We ran r²SCAN shifted to the HSE06 gap on cesium tetraperoxotantalate(V) in I-42m, No. 121 and found that its onset of direct absorption at 1 per μm is 5.63 eV, its calculated onset above band gap is 0.22 eV, its onset of direct absorption at 10 per μm is 6.09 eV, its direct absorption at 589 nm is 0.00 per μm and its efficiency of an ideal solar cell 0.5 μm thick by direct absorption is 0.0 %.
When K2BaNb2O7 in I4/mmm, No. 139 is calculated with r²SCAN shifted to the HSE06 gap, the onset of direct absorption at 1 per μm is 4.06 eV, the calculated onset above band gap is 1.20 eV, the onset of direct absorption at 10 per μm is 4.15 eV, the direct absorption at 589 nm is 0.00 per μm and the efficiency of an ideal solar cell 0.5 μm thick by direct absorption is 0.3 %.